DFT results

| formula | space group | method | reflectance (450 nm) [%] | reflectance (550 nm) [%] | reflectance (633 nm) [%] | reflectance (650 nm) [%] |
|---|---|---|---|---|---|---|
| Ti6SiSb2 | P-62m | r2SCAN | 42 | 45 | 57 | 59 |
| nickel digermanide | Cmce | r2SCAN | 58 | 58 | 55 | 55 |
| BaAuIn2 intermetallic | Cmcm | r2SCAN | 53 | 55 | 54 | 54 |
| Ti8In4CN3 | P-3m1 | r2SCAN | 49 | 54 | 54 | 54 |
| barium gold antimonide BaAu10Sb | Pmmm | r2SCAN | 49 | 56 | 60 | 61 |
| YMg5Pt2 intermetallic | Immm | r2SCAN | 65 | 69 | 71 | 72 |
| CuAu-type NaBi | - | r²SCAN+rVV10 | 74 | 72 | 71 | 70 |
| zinc tin antimonide Zn3SnSb3 | R-3 | r²SCAN+rVV10 | 63 | 59 | 58 | 57 |
| gold zinc germanide Au6Zn2Ge | C2/m | r2SCAN | 67 | 73 | 77 | 78 |
| strontium platinum aluminum germanide Sr2Pt3Al4Ge | P-4m2 | r2SCAN | 58 | 69 | 67 | 67 |
| zirconium copper germanide ZrCuGe2 | P4/nmm | r2SCAN | 48 | 56 | 53 | 53 |
| calcium magnesium palladium antimonide Ca2MgPd4Sb3 | P-4m2 | r2SCAN | 35 | 50 | 52 | 53 |